First-principles data

When MgIn$_2$SnP$_4$ (#121) is calculated with r2SCAN+rVV10, the shear modulus is 31 GPa and the Young's modulus is 81 GPa. When V$_2$Ru$_3$Si (#164) is calculated with r2SCAN meta-GGA, the shear modulus is 131 GPa and the Young's modulus is 338 GPa. When Cu$_4$Nb$_3$WO$_{12}$ (#8) is calculated with r2SCAN meta-GGA, the shear modulus is 21 GPa and the Young's modulus is 58 GPa. We ran r2SCAN meta-GGA on HfMn$_3$N (#221) and found that its shear modulus is 81 GPa and its Young's modulus is 205 GPa. When MnCo$_2$Ga$_3$Ge$_2$ (#166) is calculated with r2SCAN meta-GGA, the shear modulus is 50 GPa and the Young's modulus is 130 GPa. We ran r2SCAN meta-GGA on MgSi$_2$CN$_2$ (#9) and found that its shear modulus is 133 GPa and its Young's modulus is 328 GPa. When Ca$_2$Mg$_7$Al$_3$P$_9$ (#173) is calculated with r2SCAN meta-GGA, the shear modulus is 34 GPa and the Young's modulus is 85 GPa. When V2CrH6 (Immm) is calculated with DFT (PBEsol), the shear modulus is 96 GPa and the Young's modulus is 243 GPa. When Hf2Ni6Al5 (Pm-3) is calculated with r2SCAN meta-GGA, the shear modulus is 93 GPa and the Young's modulus is 235 GPa. When Tb$_2$Cu$_3$Cr$_3$Te$_6$ (#164) is calculated with r2SCAN meta-GGA, the shear modulus is 20 GPa and the Young's modulus is 53 GPa. We ran r2SCAN meta-GGA on CrN (#187) and found that its shear modulus is 192 GPa and its Young's modulus is 451 GPa. As measured, CrN (Fm-3m) has a Young's modulus of 400 GPa (298 K). We ran DFT (PBEsol) on Mo$_3$C$_2$H (#194) and found that its shear modulus is 220 GPa and its Young's modulus is 542 GPa. When TiMnCo$_4$Ge$_2$ (#166) is calculated with r2SCAN meta-GGA, the shear modulus is 102 GPa and the Young's modulus is 262 GPa. We ran r2SCAN meta-GGA on YFeC (#62) and found that its shear modulus is 48 GPa and its Young's modulus is 126 GPa. When LiGaSi$_2$As$_4$ (#82) is calculated with r2SCAN meta-GGA, the shear modulus is 39 GPa and the Young's modulus is 97 GPa. When Mn$_3$Al$_4$Si$_2$ (#5) is calculated with r2SCAN meta-GGA, the shear modulus is 85 GPa and the Young's modulus is 194 GPa. When LuFe$_2$CrO$_6$ (#1) is calculated with r2SCAN+U, the shear modulus is 92 GPa and the Young's modulus is 240 GPa. When Sc$_3$Ni$_{20}$P$_6$ (#225) is calculated with r2SCAN meta-GGA, the shear modulus is 72 GPa and the Young's modulus is 192 GPa. When MnO(OH) (#9) is calculated with r2SCAN+U, the shear modulus is 39 GPa and the Young's modulus is 103 GPa. We ran r2SCAN+U on V$_2$NF$_3$ (#123) and found that its shear modulus is 93 GPa and its Young's modulus is 234 GPa. When Hg3As4O12I2 (P-1) is calculated with r2SCAN+rVV10, the shear modulus is 23 GPa and the Young's modulus is 59 GPa. When NiNb6S8 (P-3) is calculated with r2SCAN+rVV10, the shear modulus is 52 GPa and the Young's modulus is 133 GPa. We ran r2SCAN meta-GGA on Cs$_2$Ca$_9$S$_9$BrCl (#123) and found that its shear modulus is 22 GPa and its Young's modulus is 54 GPa. When BeSiP$_2$ (#122) is calculated with r2SCAN meta-GGA, the shear modulus is 76 GPa and the Young's modulus is 183 GPa. We ran r2SCAN+U on CuFeRh2O5 (P-6m2) and found that its shear modulus is 57 GPa and its Young's modulus is 157 GPa. We ran r2SCAN meta-GGA on TiV$_2$Mn$_4$Ga (#139) and found that its shear modulus is 89 GPa and its Young's modulus is 206 GPa. We ran r2SCAN meta-GGA on L12 Pd$_3$Sn and found that its shear modulus is 62 GPa and its Young's modulus is 165 GPa. We ran r2SCAN+U on Cu$_4$Mn$_3$FeIn$_8$O$_{20}$ (#187) and found that its shear modulus is 42 GPa and its Young's modulus is 116 GPa. When GeV$_2$S$_4$ (#164) is calculated with r2SCAN meta-GGA, the shear modulus is 39 GPa and the Young's modulus is 99 GPa. When Li2FeVO4 (I-4m2) is calculated with r2SCAN+U, the shear modulus is 91 GPa and the Young's modulus is 224 GPa. When CaGa$_2$P$_2$ (#194) is calculated with r2SCAN meta-GGA, the shear modulus is 54 GPa and the Young's modulus is 129 GPa. We ran r2SCAN meta-GGA on TiFeAl (#62) and found that its shear modulus is 57 GPa and its Young's modulus is 149 GPa.